- AlN(10-10), with one NH2 on each top Al and one H on each top N, band of the rock of NH2 bonded to Al (mixed with the Al-N stretch of NH2 bonded to Al; the lower in wavenumber of 2 such; 2 modes per cell) at the reacting site before the step N-H* + N-Hf(NH2)3* → (N)2Hf(NH2)2* + NH3 (earlier: HfCl4 binds at N-H and loses Cl as HCl, then NH3 replaces the grafted group's Cl with NH2, releasing HCl (three times)), 0.9 nm² cell: rev-vdW-DF2 harmonic wavenumber (intensity-weighted mean) 692 cm-1
- (101) surface of α-cristobalite SiO2 with 4.9 Q³ silanols/nm², loss peak (mostly the O-H stretch of hydrogen-bonded OH bonded to Si; the higher in wavenumber of 2 such) in the infrared difference spectrum (after less before, reacting groups only, field normal to the surface, 20 cm-1 line width) of the step O-Ru(C5H5)(CO)2* + H2O → O-Ru(OH)(CO)2* + CpH (earlier: RuCpEt(CO)2 binds at O-H and loses Et as C2H6), 1.6 nm² cell: r2SCAN+rVV10 (remark: such values missed their lab check in r2SCAN+rVV10; the product may have lower forms) harmonic wavenumber 3625 cm-1
- otherwise H-covered Si(110), band of the antisymmetric Ge-H stretch of GeH3 bonded to Ge (2 modes per cell) at the reacting site after the step Ge2H6(g) → Ge2H5* + H* (at two bonded surface atoms (bare Si and bare Si)), 1.3 nm² cell: rev-vdW-DF2 (remark: the product may have lower forms) harmonic wavenumber (intensity-weighted mean) 2074 cm-1
- OH-terminated amorphous InGaZnO4 (6.9 OH nm⁻²), band of the In-O stretch of OH bonded to In and Zn (mixed with the Al-O stretch of O bonded to Al, Ga and In; Ga-O stretch of O bonded to Al, Ga and In; 2 modes per cell) at the reacting site after the step O-H* + O-AlMe2* → (O)2AlMe* + CH4 (earlier: AlMe3 monomer binds at O-H and loses Me as CH4), 1.2 nm² cell: PBEsol (remark: such values missed their lab check in r2SCAN+rVV10; one small patch, and a learned potential made the glass; another conformer than in r2SCAN+rVV10; the product may have lower forms) harmonic wavenumber (intensity-weighted mean) 466 cm-1
- bare Ru(0001) surface, band of the torsion of CH3 bonded to two Ru (one mode per cell) at the reacting site after the step AlMe3 → AlMe2* + Me*, 1.0 nm² cell: rev-vdW-DF2 (remark: such values missed their lab check in r2SCAN+rVV10; the product may have lower forms) harmonic wavenumber 326 cm-1
- HfSiO4 (space group I41/amd), B on Si's site next to Si on Hf's site, charge -2, Cs symmetry, local vibrational mode: the 3rd highest of 3, in a phonon gap: RPBE at r2SCAN's lattice (remark: its lab check passed, but had no case like this) harmonic wavenumber 771 cm-1
- p(2×2) asymmetric-dimer phase of bare Ge(100), band of the rock of CH3 bonded to N (mixed with the antisymmetric deformation of CH3 bonded to N; the highest in wavenumber of 3 such; 4 modes per cell) at the reacting site after the step Hf(NMe2)4 → Hf(NMe2)3* + NMe2*, 1.3 nm² cell: rev-vdW-DF2 (remark: the product may have lower forms) harmonic wavenumber (intensity-weighted mean) 1233 cm-1
- bare Ir(111) surface, band of the umbrella of CH3 bonded to N (mixed with the antisymmetric deformation of CH3 bonded to N; 7 modes per cell) at the reacting site after the step Ti(NMe2)4 → Ti(NMe2)3* + NMe2*, 1.0 nm² cell: rev-vdW-DF2 (remark: such values missed their lab check in r2SCAN+rVV10; the product may have lower forms) harmonic wavenumber (intensity-weighted mean) 1384 cm-1
- baddeleyite-type HfO2, complex formed by a titanium-for-hafnium substitution and a sulfur-for-oxygen substitution, charge +4, at a 3-fold site of O, C1 symmetry, local vibrational mode: the 2nd highest of 2, mainly a stretch of O-S: PBEsol at r2SCAN's lattice (remark: its lab check passed, but had no case like this; may lie within the host's longitudinal optical band) harmonic wavenumber 839 cm-1
- bare Mo(110) surface, band of the bend of CH bonded to two C and O (the higher in wavenumber of 2 such; one mode per cell) at the reacting site after the step AlMe2(OiPr) → AlMe(OiPr)* + Me*, 1.1 nm² cell: r2SCAN+rVV10 (remark: such values missed their lab check in r2SCAN+rVV10; the product may have lower forms) harmonic wavenumber 1346 cm-1
- β-Si3N4(0001) with 6.0 NH2/nm² and 6.0 NH/nm², band of the symmetric N-H stretch of weakly hydrogen-bonded NH2 bonded to Si (7 modes per cell) at the reacting site before the step N-H* + HfI4 → N-HfI3* + HI, 1.5 nm² cell: r2SCAN+rVV10 (remark: such values missed their lab check in r2SCAN+rVV10) harmonic wavenumber (intensity-weighted mean) 3499 cm-1, harmonic wavenumber with D in place of H 2529 cm-1
- α-quartz GeO2, complex formed by a phosphorus-for-germanium substitution and a nitrogen-for-oxygen substitution, charge 0, C1 symmetry, local vibrational mode: the 2nd highest of 7: PBEsol at r2SCAN's lattice (remark: its lab check passed, but had no case like this; may lie within the host's longitudinal optical band) harmonic wavenumber 978 cm-1
- indium phosphide InP, complex formed by a phosphorus antisite on the indium site and a phosphorus antisite on the indium site, charge -2, C1 symmetry, local vibrational mode: the highest of 10 found about its light atoms, shared by the defect's P and P: r2SCAN (remark: further local modes may be missing) harmonic wavenumber 492 cm-1, harmonic wavenumber (64-site cell, one k-point) 496 cm-1
- bare Rh(111) surface, band of the antisymmetric C-H stretch of CH3 bonded to two Rh (one mode per cell) at the reacting site before the step Me* + H* → CH4 (earlier: CH4 dissociates at a bond to H), 1.0 nm² cell: r2SCAN+rVV10 (remark: such values missed their lab check in r2SCAN+rVV10) harmonic wavenumber 3074 cm-1, anharmonic wavenumber (Morse estimate) 2939 cm-1, harmonic wavenumber with D in place of H 2279 cm-1
- α-Al2O3(0001) (hydroxylated, bridging OH: 15.3 nm⁻²), band of the Al-O stretch of OH bonded to two Al and Hf (mixed with the Hf-O stretch of OH bonded to Hf; one mode per cell) at the reacting site after the step O-HfCl3* + H2O → O-HfCl2(OH)* + HCl (earlier: HfCl4 binds at O-H and loses Cl as HCl), 1.4 nm² cell: r2SCAN+rVV10 (remark: such values missed their lab check in r2SCAN+rVV10; the product may have lower forms; less sure, as it couples to atoms that were held) harmonic wavenumber 649 cm-1
- 4H-SiC, complex formed by a titanium-for-silicon substitution and a magnesium-for-silicon substitution, 4H polytype, charge -1, C1 symmetry, local vibrational mode: the 2nd highest of 4, mostly of atoms other than the defect's Mg, in a phonon gap: r2SCAN (remark: its lab check passed, but had no case like this) harmonic wavenumber 698 cm-1, harmonic wavenumber (²⁶Mg in place of ²⁴Mg at the defect's Mg) 696 cm-1, harmonic wavenumber (¹³C in place of ¹²C at a C 2.07 Å from the defect's Mg) 681 cm-1
- OH/H-terminated GaAs(110) (one OH on each surface Ga, one H on each surface As), band of the umbrella of CH3 bonded to Si (3 modes per cell) at the reacting site after the step O-H* + SiMe3(NMe2) → O-SiMe3* + HNMe2, 1.4 nm² cell: rev-vdW-DF2 (remark: the product may have lower forms) harmonic wavenumber (intensity-weighted mean) 1225 cm-1
- ordered Hf0.5Zr0.5O2 (space group Pc, monoclinic), complex formed by a scandium-for-hafnium substitution and a nitrogen-for-oxygen substitution, polar orthorhombic phase, Hf and Zr in alternate (001) planes, charge +3, at a 3-fold site of O, C1 symmetry, local vibrational mode: the highest of 2: RPBE at r2SCAN's lattice (remark: its lab check passed, but had no case like this) harmonic wavenumber 1080 cm-1